Simulation summary

Within GGA-PBEsol, BiLi₂SbO₆ (R3) (+1.6% (0001) biaxial strain, out-of-plane dimension fixed) is found to have a strain energy of 4.665 meV per atom and a mean in-plane stress (negative in compression) of 4.270 GPa. La2O3 (P6/mmm) (+2% biaxial strain in the (0001) plane, other dimensions held) was studied in r2SCAN meta-GGA, where its strain energy equals 9.863 meV per atom and its mean in-plane stress (negative in compression) equals 3.619 GPa. Within PET-MAD-S 1.6 (machine-learned potential), WTiSi2 (Pmm2) (+2% biaxial strain in the (001) plane) is found to have a strain energy of 7.795 meV per atom and a mean in-plane stress (negative in compression) of 4.181 GPa. PtNa₂ (P6₃/mmc) ((101̄0) plane strained biaxially by +1.5%) was studied in MACE-MPA-0 (machine-learned potential), where its strain energy equals 0.762 meV per atom and its mean in-plane stress (negative in compression) equals 0.388 GPa. SrK₄Se₂F₂ (P4/mmm) (uniaxial strain ∥ [001]: +2.4%, transverse dimensions constant) was studied in PBE+D3(BJ), where its strain energy equals -0.034 meV per atom and its uniaxial stress (+ tensile, − compressive) equals 0.085 GPa. beta-Si3N4 (P63/m) (-1.2% biaxial strain in the (0001) plane) was studied in MACE-MPA-0 (machine-learned potential), where its strain energy equals 5.119 meV per atom and its mean in-plane stress (negative in compression) equals -6.529 GPa. Within PET-OMAD-S (machine-learned potential), SnGe2N4 (Imma) (-2% biaxial strain in the (001) plane) is found to have a strain energy of 10.65 meV per atom and a mean in-plane stress (negative in compression) of -7.949 GPa. TiZr₂HfO₈ (C222) (-0.8% [001] uniaxial strain) was studied in GGA-PBEsol, where its strain energy equals 0.339 meV per atom and its uniaxial stress (+ tensile, − compressive) equals -0.993 GPa. η-Sn₄Au (Ccce) ((001) plane strained biaxially by -1.5%) was studied in GGA-PBE (remark: doubtful), where its strain energy equals 2.533 meV per atom. Sc4InAl2GaN8 (P2/m) (+2% uniaxial strain along [010], other dimensions held) was studied in PET-MAD-S 1.6+D3(BJ) (machine-learned potential), where its strain energy equals 5.454 meV per atom and its uniaxial stress (+ tensile, − compressive) equals 8.342 GPa. Within GGA-PBEsol, MgGeN2 (P21/c) (-2% biaxial strain in the (010) plane) is found to have a strain energy of 6.047 meV per atom and a mean in-plane stress (negative in compression) of -3.498 GPa. Within PET-OMAD-S (machine-learned potential), HfTiO4 (C2/m) (-3% uniaxial strain along [010]) is found to have a strain energy of 7.522 meV per atom and a uniaxial stress (+ tensile, − compressive) of -5.405 GPa. Within r2SCAN+D3(BJ)-ATM, t-Te ((0001) plane strained biaxially by +2.4%) is found to have a strain energy of 2.508 meV per atom and a mean in-plane stress (negative in compression) of 0.446 GPa. Sn₂GeSiO₈ (Pm) ((001) plane strained biaxially by +3%) was studied in SevenNet-l3i5 (machine-learned potential), where its strain energy equals 17.71 meV per atom and its mean in-plane stress (negative in compression) equals 8.746 GPa. A sheet of BiSbSe3 (+1% biaxial strain in its plane) was studied in DFT-LDA, where its strain energy equals 1.677 meV per atom and its average in-plane stress (tensile positive) equals 0.938 N/m. AlGa₃N₄ (Cm) (-3% (010) biaxial strain, out-of-plane dimension fixed) was studied in SevenNet-l3i5 (machine-learned potential), where its strain energy equals 28.55 meV per atom and its mean in-plane stress (negative in compression) equals -14.17 GPa. Within SevenNet-0 (machine-learned potential), Ti₂Zr₃N₅ (C2/m) ((100) plane strained biaxially by -3%) is found to have a strain energy of 36.06 meV per atom and a mean in-plane stress (negative in compression) of -17.89 GPa. 1T-HfSe₂ ((0001) plane strained biaxially by -4.5%) was studied in PBE+D3(BJ), where its strain energy equals 45.96 meV per atom and its mean in-plane stress (negative in compression) equals -6.646 GPa. Within GFN1-xTB (tight binding), BiTe (P-3m1) (+2.4% biaxial strain in the (0001) plane, other dimensions held) is found to have a strain energy of 14.83 meV per atom and a mean in-plane stress (negative in compression) of 2.892 GPa. AlGaN₂ (P3m1) ((101̄0) plane strained biaxially by +0.5%) was studied in GGA-PBEsol, where its strain energy equals 0.633 meV per atom and its mean in-plane stress (negative in compression) equals 1.948 GPa. MgZnF4 (P-421m) (-1% biaxial strain in the (001) plane) was studied in GGA-PBE, where its strain energy equals 1.319 meV per atom and its mean in-plane stress (negative in compression) equals -1.500 GPa. Within GGA-PBE, SnGe₃O₈ (C2/m) ((001) plane strained biaxially by +0.5%) is found to have a strain energy of 0.467 meV per atom and a mean in-plane stress (negative in compression) of 1.620 GPa. Within rev-vdW-DF2, BN (Fmm2) (+1.5% (010) biaxial strain, out-of-plane dimension fixed) is found to have a strain energy of 12.78 meV per atom and a mean in-plane stress (negative in compression) of 15.04 GPa. InAgSeTe (I2₁2₁2₁) ((001) plane strained biaxially by -1.6%) was studied in PET-OMAD-S (machine-learned potential), where its strain energy equals 1.866 meV per atom and its mean in-plane stress (negative in compression) equals -0.620 GPa.